Computed values

DFT (PBE) run on GeSiC2 (P6_3mc, hexagonal), in the unit cell of SnSiC2 finished: elastic constant C33 = 268.0 GPa, elastic constant C44 = 114.4 GPa
DFT (PBEsol) run on CuNiSe2S2 (P2/m, monoclinic), uniaxially strained by +1.5% along [001] finished: lattice constant a = 4.762 Å, lattice constant b = 3.619 Å, lattice constant c = 5.834 Å, density = 5.686 g/cm³, mean distance to the nearest neighbour = 2.299 Å, shortest distance from S to its first shell of neighbours = 2.103 Å
LAK run on SnSi7C8 (Cm, monoclinic) finished: calculated band gap = 2.38 eV
DFT (PBE) run on Cr6DyGe6 (P6/mmm, hexagonal) (remark: 4f levels left out) finished: calculated gap between filled and empty bands at the mesh's k-points, which can be wider than the band gap (0 if under 0.1 eV) = 0.00 eV
DFT (PBEsol) run on L1₂-ordered AgPt3 finished: bulk modulus = 241 GPa
WC run on cinnabar-phase HgSe (P3121) finished: density of states within about 0.4 eV of the Fermi level = 0.385 states/eV per atom
DFT (LDA) run on TiCa2GeN4 (I-4, tetragonal), uniaxially strained by -3% along [100] finished: calculated smallest direct gap = 2.821 eV
DFT (PBE) run on TiZrO4 (Cmmm, orthorhombic), -2% isotropic strain within the (001) plane finished: volume = 11.6 Å³/atom
DFT (LDA) run on SnSi5N8 (R-3m) finished: calculated smallest direct gap = 2.412 eV
DFT (PBE) run on ZnMg3S4 (Pm-3m, cubic) finished: lowest optical phonon at the zone centre (negative if imaginary) = 62.17 cm⁻¹
DFT (PBE) run on Rb2CdHfSe4 (P-6m2), +0.75% biaxial strain in the (0001) plane finished: lattice constant a = 4.758 Å, lattice constant c = 14.79 Å, density = 4.452 g/cm³, mean distance to the nearest neighbour = 2.787 Å, shortest distance from Se to its first shell of neighbours = 2.528 Å, longest distance from Se to its first shell of neighbours = 2.747 Å
DFT (PBEsol) run on Al6NbTa (Cmmm, orthorhombic), -0.75% isotropic strain within the (010) plane finished: lowest optical phonon at the zone centre (negative if imaginary) = 147.1 cm⁻¹
HSE06@PBE run on Ge4SSe3 (Pm), +1.2% biaxial strain in the (001) plane finished: calculated smallest direct gap = 1.529 eV
DFT (PBE) run on Ru (Im-3m) finished: density of states within about 0.2 eV of the Fermi level = 2.010 states/eV per atom, energy relative to the hcp structure = 625.0 meV/atom
DFT (PBEsol) run on Sr10Ge3Si3 (F222, orthorhombic) finished: lattice constant a = 11.31 Å, lattice constant b = 11.33 Å, lattice constant c = 15.68 Å, density = 3.897 g/cm³, mean distance to the nearest neighbour = 3.080 Å, shortest distance from Sr to its first shell of neighbours = 3.224 Å
MACE-MPA-0 (machine-learned potential) run on Ti3HfO8 (P2/m, monoclinic) finished: formation energy = -3.29 eV/atom
r2SCAN+rVV10 run on H4NBr (P-43m) finished: formation energy = -0.66 eV/atom [observed: H4NBr (solid, Pm-3m): formation enthalpy -270.8 kJ/mol (298 K)]
DFT (PBE) run on WP (P-6m2, hexagonal) (remark: without LO-TO splitting) finished: highest zone-center phonon = 393 cm-1
PET-MAD-S 1.6 (machine-learned potential) run on PtGe4Se2Te3 (Cm) finished: shear modulus (Hill average) = 12.14 GPa, Young's modulus (Hill average) = 33.64 GPa, Poisson's ratio (Hill average) = 0.385, longitudinal speed of sound in a polycrystal = 3.027 km/s, transverse speed of sound in a polycrystal = 1.307 km/s, elastic Debye temperature = 152.4 K
PBE+U run on AlFeBi2O6 (P4/mmm, tetragonal), under 3 GPa (remark: doubtful) finished: largest spin moment on one atom = 4.143 μB
DFT (PBE) run on GaInAg2Te4 (Fmm2, orthorhombic) finished: energy relative to the I-4 order = 14.78 meV/atom
SevenNet-l3i5 (machine-learned potential) run on NiPd (R-3m, rhombohedral), CuPt-type before relaxation finished: formation energy = 0.06 eV/atom
PET-MAD-S 1.6 (machine-learned potential) run on InSc2N3 (I4/mmm, tetragonal), -1.5% isotropic strain within the (001) plane finished: volume = 11.5 Å³/atom
DFT (PBEsol) run on Cu4Ni3 (I4/mmm, tetragonal), under 12 GPa finished: density of states within about 0.2 eV of the Fermi level = 0.854 states/eV per atom, spin polarisation near the Fermi level = -38.48 %, largest spin moment on one atom = 0.364 μB